{"formula": "trigonal ZnMnAsO6", "sg": "#163", "xc": "r²SCAN+U", "log moment slope with log volume": 0.54, "hydrostatic bulk modulus [GPa]": 154}
{"formula": "V3WRu2", "sg": "P4/mmm", "xc": "DFT (r2SCAN)", "log moment slope with log volume": 6.73, "hydrostatic bulk modulus [GPa]": 261}
{"formula": "Mn5Al", "sg": "Cmmm", "xc": "DFT (r2SCAN)", "log moment slope with log volume": 0.63, "hydrostatic bulk modulus [GPa]": 86.7}
{"formula": "Ti3Fe5P4", "sg": "Pm", "xc": "DFT (r2SCAN)", "log moment slope with log volume": 3.21, "hydrostatic bulk modulus [GPa]": 170}